First-principles data

crystal  symmetry  functional  remark  hole mass (harmonic mean over directions) [m_e]
HfZrO4  P4/mmm  PBE  doubtful  0.718